Simulation summary

* Cd₄SeTe₃ (space group R3̄m): DFT-PBEsol volume per atom 25.8 Å^3/atom
* SrInGaSnO₆ (space group R3): DFT-PBEsol electron band mass 0.22 m_0
* MoBiAs (space group Cmc2₁): PET-MAD-S 1.6 (machine-learned potential) (remark: without LO-TO splitting) highest Γ-point phonon frequency 247 cm^-1
* AgCd₂GaSe₄ (space group I4̄2m): DFT (LDA) volume per atom 25.8 Å^3/atom